Calculations on cotunnite-type CaH2 in Pnma (+6.75% shear strain between [001] and [100]) with DFT (PBE) yield an average nearest-neighbor distance of 2.282 angstrom, a shortest Ca–neighbor distance in the first coordination shell of 2.212 angstrom and a largest Ca–ligand distance in the first coordination shell of 2.698 angstrom.

Calculations on Cr1 Hg2 O4 in C2/c with AM05 yield a hole conductivity effective mass (directional harmonic mean) of 0.600 m_e.

With DFT (r2SCAN), we obtain for Na2HgI4 in I-4 a hole conductivity effective mass (directional harmonic mean) of 0.999 m_e.

With DFT (PBEsol), we obtain for Al1 Ga1 O3 in Cm ((100) in-plane biaxial strain of -2.4%, no out-of-plane cell relaxation) a hole conductivity effective mass (directional harmonic mean) of 3.106 m_e, a ΔE vs. the undeformed cell of 17.12 meV per atom and a mean in-plane stress (negative in compression) of -11.55 GPa.

With DFT (PBE), we obtain for zirconium titanate in Pmn2_1 (under uniaxial strain of +2% in the [100] direction) a largest Zr–ligand distance in the first coordination shell of 2.096 angstrom and an average transverse strain of -0.660 %.

Calculations on Cd1 S1 Se1 Zn1 in P3m1 (in the HgZnSSe lattice) with PBE+D3(BJ) yield a lowest optical phonon frequency at Γ (imaginary shown as negative) of 38.89 cm^-1.

With DFT (r2SCAN), we obtain for Zn3GaAlO6 in R3m a calculated Eg of 1.86 eV.

Calculations on Ge1 P2 Pb1 in P3m1 with PBE+D3(BJ) yield an E_form of 0.14 eV atom⁻¹.

With DFT (PBEsol), we obtain for O4 Sn1 Ti1 in I4_1/amd a crystal density of 5.268 g cm⁻³, an average nearest-neighbor distance of 1.844 angstrom, a cell length a of 6.648 angstrom, a c-axis lattice parameter of 6.578 angstrom and an average Sn-site bond length (8 nearest neighbors) of 2.251 angstrom.

Calculations on Nb2 O9 Pb4 in P-3m1 (under 8 GPa) with DFT (r2SCAN) yield an effective mass of electrons of 0.59 m_e.

Calculations on Hf1 N4 Sr2 Zr1 in C2/m (under uniaxial strain of +4.5% in the [100] direction) with DFT (PBE) yield a calculated Eg of 0.16 eV.

Calculations on Ge1 Ni2 Si1 in P2_1 (ε_biax = +0.5% in the (001) plane) with DFT (PBEsol) yield a density of electronic states g(E) within roughly 0.2 eV on either side of the Fermi level of 0.357 states/eV per atom, a ΔE vs. the undeformed cell of 0.264 meV per atom and a mean in-plane stress (negative in compression) of 0.795 GPa.